Calculated properties

We ran MACE-MPA-0 (machine-learned potential) on the (010) face of W3Ta in Immm (4.5 Å film) and found that its surface energy is 3.06 J/m2. We ran HSE06 on the (110) surface of ZrNi2Sn in Fm-3m (8.8 Å film) (remark: doubtful: it includes the strain energy of another functional's geometry) and found that its surface energy is 1.69 J/m2. We ran LDA on the (110) surface of Bi2Ge2O7 in C2/m (11.3 Å film) (remark: doubtful: it includes the strain energy of another functional's geometry) and found that its surface energy is 0.69 J/m2. When the (10-10) surface of Ba6Pt2Au in P-31m (6.8 Å film) is calculated with HSE06 (remark: doubtful: it includes the strain energy of another functional's geometry), the surface energy is 0.49 J/m2. We ran r²SCAN on the (110) face of Al5CoTaTi3 in P4mm (4.0 Å film) and found that its surface energy is 1.81 J/m2. When the (10-11) face of Sn4NiPd2 in R-3m (10.8 Å film) is calculated with TM (remark: doubtful: it includes the strain energy of another functional's geometry), the surface energy is 1.03 J/m2. When the (100) surface of Y2Pd2Cu3 in C2/m (13.3 Å film) is calculated with SG4 (remark: doubtful: it includes the strain energy of another functional's geometry), the surface energy is 1.42 J/m2. When the (001) surface of Pd5S2 in C2/c (5.3 Å film) is calculated with HSEsol (remark: doubtful: it includes the strain energy of another functional's geometry), the surface energy is 0.82 J/m2. We ran LDA on the (10-10) face of In3CuCa3Si2 in P-62m (6.2 Å film) (remark: doubtful: it includes the strain energy of another functional's geometry) and found that its surface energy is 1.15 J/m2. We ran PBEsol on the (010) face of ordered Hg0.5Zn0.5S0.5Se0.5 in Pm (18.1 Å film) and found that its surface energy is 0.23 J/m2. We ran HSE06 on the (100) face of GaAu4Hf in Cmmm (7.3 Å film) (remark: doubtful: it includes the strain energy of another functional's geometry) and found that its surface energy is 1.09 J/m2. When the (10-10) face of InAu3Sc2 in P-3m1 (12.3 Å film) is calculated with PET-OMat-S (machine-learned potential), the surface energy is 1.06 J/m2. We ran PBEsol on the (111) surface of MoZn3 in Pm-3m (4.4 Å film) and found that its surface energy is 1.85 J/m2. We ran PBEsol on the (10-10) surface of ScPd4Ga2Al in R-3m (6.3 Å film) and found that its surface energy is 1.53 J/m2. When the (110) face of ZnTiZr4 in P4/mmm (4.4 Å film) is calculated with SG4 (remark: doubtful: it includes the strain energy of another functional's geometry), the surface energy is 1.62 J/m2. We ran MACE-MPA-0 (machine-learned potential) on the (001) face of tetragonal scheelite lutetium orthoniobate (10.7 Å film) and found that its surface energy is 0.77 J/m2. When the (100) surface of Cu2O in Cmcm (3.7 Å film) is calculated with HSE12s (remark: doubtful: it includes the strain energy of another functional's geometry), the surface energy is 0.63 J/m2. When the (11-20) face of scandium sesquitelluride in R-3 (10.6 Å film) is calculated with LDA (remark: doubtful: it includes the strain energy of another functional's geometry), the surface energy is 0.66 J/m2. We ran PET-OMat-S (machine-learned potential) on the (010) face of ordered In0.4Ga0.6P0.8As0.2 in Cm (6.0 Å film) and found that its surface energy is 0.63 J/m2. We ran HSE06 on the (11-20) face of BiInSc4N2 in P-6m2 (4.9 Å film) (remark: doubtful: it includes the strain energy of another functional's geometry) and found that its surface energy is 1.30 J/m2. When the (100) face of ordered Hf0.8Ti0.2N in I4/m (3.5 Å film) is calculated with HSE06 (remark: doubtful: it includes the strain energy of another functional's geometry), the surface energy is 1.98 J/m2. When the (100) surface of Pd7CuAs2 in I4/mmm (4.0 Å film) is calculated with HSEsol (remark: doubtful: it includes the strain energy of another functional's geometry), the surface energy is 1.26 J/m2. When the (100) face of Zr2Hf2CN in Cmmm (11.3 Å film) is calculated with r²SCAN, the surface energy is 2.20 J/m2. When the (010) face of Mn2ScYCSi2 in Cm (5.5 Å film) is calculated with optB88-vdW (remark: doubtful: it includes the strain energy of another functional's geometry), the surface energy is 2.33 J/m2. When the (100) surface of Si3C2Ge in Pmn21 (7.8 Å film) is calculated with PBEsol, the surface energy is 1.80 J/m2. We ran r²SCAN on the (11-20) face of CoAs2O6 in P-31m (9.6 Å film) (remark: not the ground state) and found that its surface energy is 1.35 J/m2. When the (11-20) face of ordered GeS0.4Se0.4Te0.2 in R3m (7.8 Å film) is calculated with PBEsol, the surface energy is 0.29 J/m2. We ran LDA on the (11-20) surface of CoCuSnBi in P3m1 (8.1 Å film) (remark: doubtful: it includes the strain energy of another functional's geometry) and found that its surface energy is 1.21 J/m2. We ran PBEsol on the (100) face of SnInAu4Sb2 in I4/mmm (11.3 Å film) and found that its surface energy is 0.48 J/m2. When the (100) surface of KLiZnTe2 in I-4m2 (4.3 Å film) is calculated with PBEsol, the surface energy is 0.28 J/m2. We ran PET-OMat-S (machine-learned potential) on the (100) face of NiCs2Cl5 in I4mm (14.4 Å film) and found that its surface energy is 0.10 J/m2. When the (001) face of RhAsP in P21/c (11.0 Å film) is calculated with r2SCAN+rVV10 (remark: doubtful: it includes the strain energy of another functional's geometry), the surface energy is 1.50 J/m2.